First-principles data

According to r²SCAN, an H atom (no metal; nearest O at 2.88 and 2.93 Å; H at 0.767 Å) at an O vacancy holding two H (charge +1; as H2; the missing O was bonded to 1 In, 1 Ga and 1 Zn; nearest metals In at 2.1 Å, Zn at 2.4 Å, Zn at 2.9 Å, Ga at 3.0 Å and Ga at 3.2 Å) in non-crystalline InGaZnO4 formed by cooling at 3 kelvin per picosecond (remark: a learned potential made the glass; it may ionize in a larger cell; this form is never the stable one in HSE06) has a site-projected s spin magnetisation (PAW sphere) of -0.007 electrons.

At the HSE06 level, a Si atom (bonded to 4 O at 1.56 to 1.76 Å; 0.0 Å from the defect's centre; 4.3 Å into the amorphous SiO2 from the interface at the Si face (0001) of 4H-SiC) at a Si dangling bond (backed by three O) (charge +1; 4.3 Å into the amorphous SiO2 from the interface at the Si face (0001) of 4H-SiC) in a stack of SiO2 on the polar planes of SiC (4H polytype) (remark: one small model of the interface) shows a ground-state intrinsic atomic orbital charge q_IAO of Si of 1.84 e.

According to ωB97M-V/SMD//B3LYP-D4, aqueous Si–H oxidation of SiF3-H with HO2⁻ as the oxidizing agent (stepwise oxidation mechanism, 3 additional explicit waters, etchant concentration 1 mol/L) (remark: this method missed its lab check; the change with temperature is unreliable; probably too high, as this functional overestimates saddles with a long O-O bond) has a Gibbs free energy barrier at 80 °C (largest rise from the reactants or any preceding minimum, including off-path minima) of 85.4 kJ mol⁻¹ and a log10 of the Eyring rate constant per bond (s⁻¹) at 80 °C and 1 M etchant of 0.2.

According to r²SCAN+rVV10, Mg/Ge co-substituted wurtzite GaN with cation-site fractions of 25% Mg and 25% Ge (fully relaxed, single Ga24Mg12Ge12N48 SQS) has a CN_eff(N) of 3.8 and a mean bond distance of N to its bonded neighbours of 1.940 angstrom.

According to HISS, a Si dangling bond (backed by three Si, a centre of the Pb family) near the interface of SiO2/Si(001) interface (model 2) (1.2 Å into the Si from interface 2, total charge 0, reaction: Si-H + HF → Si-F + H2) (remark: one path at one site in one model; not checked against measurements) has an E_rel of the initial state (ref. charge-neutral passivated site alone and free HF) of 0.07 eV and a ΔE(∞), reactants and products each at infinite separation of -0.62 eV.

According to a collision-limit estimate on PBE0-D3(BJ), the gas-phase reaction Ta(NEt)(NEt2)3 → Ta(NEt)(NEt2)2 + NEt2 (remark: not checked against measurements) has a log10 of an upper bound on the high-pressure rate constant in s⁻¹ at 200 °C of -19.6, a log10 of an upper bound on the high-pressure rate constant in s⁻¹ at 300 °C of -12.5 and a log10 of an upper bound on the high-pressure rate constant in s⁻¹ at 400 °C of -7.6.

According to r²SCAN, ZnO (P63mc) with Zr on 6.25% of the Zn sites (2.6×10²¹ cm⁻³) (periodic array of neutral dopants, at the undoped r2SCAN lattice) (remark: the same calculation in HSE06 missed its lab check) has a relative change in optical effective mass due to spin-orbit coupling for the undoped host with rigid bands at the same electron density of 0.0 %.

At the r²SCAN level, the recoil ejection of H from the surface of Si(100)-(2×1):H with one H per dimer Si atom (PKA: outermost H with 1 H–Si bond to the surface, direction: outward normal, cell: 1.18 nm², temperature: 0 K) shows a H–Si bond length to the surface before the recoil of 1.49 angstrom and a q(H) of the kicked atom (Bader partitioning, before recoil) of -0.61 e.

At the optB88-vdW//r²SCAN+rVV10 level, the reaction Ru(EtCp)(NC4H4) → Ru(NC4H4)* + EtCp* (Ru(EtCp)(NC4H4) = (ethylcyclopentadienyl)(pyrrolyl)ruthenium) on Cu2O(100) with 5.6 bridging OH per nm² (a model of copper's native oxide) (1.43 nm² cell) (remark: not checked against measurements) shows a reaction energy to the adsorbed products, relative to the separated reactants of 1.12 eV.

At the PBEsol on rescaled r²SCAN geometries level, Cl trapped at a vacancy of Ta in TaN [P-62m] (the lowest of the inequivalent Ta sites, Cl next to 1 Ta and 6 N) (remark: not checked against measurements; the small cell strains the interstitial, raising its energy; includes the vacancy's move to another kind of site) shows an interstitial Cl–vacancy binding energy without zero-point correction (positive = attractive) of 3.88 eV and a trapping energy of interstitial chlorine at the vacancy (positive if trapping is favourable, including r2SCAN zero-point energy) of 3.90 eV.

According to r²SCAN, an extra Y atom in amorphous Ti37Al27C36 (relaxed from the largest voids, mean over sites) (remark: a learned potential made the glass) has a μ(Y) at the equilibrium site of 0.0 μB and a first-neighbour distance of the Y atom at its local energy minimum of 2.43 angstrom.

At the transition-state theory with Eckart tunneling on PW6B95-D3(BJ)//ωB97X-D3(BJ) level, the gas-phase ligand exchange NbH3Cp2 + Al(CH3)3 → NbH2(CH3)Cp2 + AlH(CH3)2 (remark: not checked against measurements) shows a common logarithm of the high-pressure limiting rate coefficient in cm³ molecule⁻¹ s⁻¹ at 100 °C of -29.4, a common logarithm of the high-pressure limiting rate coefficient in cm³ molecule⁻¹ s⁻¹ at 200 °C of -26.5, a common logarithm of the high-pressure limiting rate coefficient in cm³ molecule⁻¹ s⁻¹ at 300 °C of -24.5 and a common logarithm of the high-pressure limiting rate coefficient in cm³ molecule⁻¹ s⁻¹ at 400 °C of -23.1.